Calculated properties

HfZrCN (R3m, no. 160), Zr-site Bi, 14.3% Bi doping | revPBE | N(E) within ~0.4 eV of E_F 0.234 states/eV per atom